Calculated properties

crystal & space group & method & theoretical band gap [eV] & expt. \\
\hline
CaSe₂ & C2/c & HSE & 1.19 & - \\
Co₃K₂O₆ & C2 & HSE & 2.83 & - \\
Eu₂BrClF₂ & P4mm & HSE & 3.20 & - \\
MgK₆O₄ & P6₃mc & HSE & 3.14 & - \\
Y5Si3 & P63/mcm & r²SCAN & 0.00 & band gap 0 eV (a metal, no gap) \\
BiRb₂HBr₆ & Cm & HSE & 3.90 & - \\
CuAu2F8 & P21/c & HSE & 3.80 & - \\
Cs2FeCr(CN)6 & Fm-3m & HSE & 1.76 & - \\
Zn2Sn2SbAs3 & C2 & GW (G0W0@HSE06) & 0.62 & - \\
PbFr₂O₃ & Cmcm & HSE & 2.60 & - \\
ordered Mg₀.₅Zn₀.₅Al₂ & Cmc2₁ & r²SCAN & 0.00 & - \\
KLiBe2As2 & P-3m1 & HSE & 1.95 & - \\